Computed values

## NaCl-type MnTe
r2SCAN+rVV10 results
density: 6.23 g/cm³
energy above competing phases: 57 meV/atom
cohesive energy: 3.49 eV/atom
experiment: MnTe (P63/mmc): cohesive energy = 585 kJ/mol, or 3.03 eV per atom (heats of formation); MnTe (hexagonal, P63/mmc): density = 6 g/cm³ (298 K)

## HgAg2O2 [No. 15], ISPIN = 1
r2SCAN+rVV10 results
energy of formation: -0.19 eV/atom